{"compound": "otherwise clean Si(001)-2×1", "system": "reaction CH2* → CH* + H* (decomposition of an adsorbed fragment; the group's H moves to a surface Si atom that is bonded to its site) bridging neighbouring atoms of two dimers in one row (Si and Si), 2.36 nm² cell", "method": "r2SCAN+rVV10", "R(H-Si) in the transition-state geometry, new bond [Å]": 1.66, "TS bond length of the C–H bond that is cleaved [Å]": 1.70, "lower-bound estimate of the transition structure's imaginary frequency [cm^-1]": 1214}